Simulation summary

When a Mg atom occupying a Li lattice site in LiCaSb [Pnma] (1 out of 8) is calculated with SevenNet-l3i5 (machine-learned potential), the substitutional energy is 0.53 eV.

We ran HSE06 on a Sb atom occupying a S lattice site (site 1 of 3) in Cd₂Zn₄S₃Se₃ [P3m1] (1 out of 12) (remark: doubtful: it includes the strain energy of another functional's geometry) and found that its substitutional energy is 2.78 eV.

We ran SevenNet-l3i5 (machine-learned potential) on an Ag atom occupying a Mg lattice site in Mg₂ScPd₂ [P3̄m1] (1 out of 12) and found that its substitutional energy is 0.27 eV.

We ran SevenNet-0 (machine-learned potential) on a Si atom occupying a Cd lattice site in stannite-type Cu₂CdSnTe₄ (1 out of 4) and found that its substitutional energy is 1.08 eV.

When a La atom occupying a Ba lattice site (6-fold site) in Ba₄RhO₆ [I4/mmm] (1 out of 12) is calculated with HSE06, the substitutional energy is -3.38 eV.

We ran r2SCAN+rVV10 on an As atom occupying a Sb lattice site (site 4 of 6) in In₂GaAl₃Sb₆ [Pm] (1 out of 24) and found that its substitutional energy is -0.43 eV.

When a Sc atom occupying a Zr lattice site in MAX-phase Zr₂InN (1 out of 16) is calculated with HSE06, the substitutional energy is -0.34 eV.

When a Sb atom occupying a Ge lattice site (9-fold site) in WCoGe [P31m] (1 out of 9) is calculated with HSE06 (remark: doubtful: the cell isn't fully relaxed), the substitutional energy is 0.82 eV.

We ran PET-OMat-S (machine-learned potential) on a Pt atom occupying a Cu lattice site in L12 PdCu₃ [Pm3̄m] (1 out of 24) and found that its substitutional energy is -0.10 eV.

When Sn substituting for Ga (site 3 of 4) in InGa4P4As [Imm2] (1 in 12) is calculated with LDA (remark: doubtful: it includes the strain energy of another functional's geometry), the substitutional energy is 1.65 eV.

We ran HSE06 on Ag substituting for Pt (10-fold site) in MoPt2Si3 [Pmc21] (1 in 8) and found that its substitutional energy is 2.64 eV.

When an In atom occupying a Ti lattice site in titanium monosulfide (TiS) [P6₃/mmc] (1 out of 18) is calculated with PBEsol, the substitutional energy is 4.46 eV.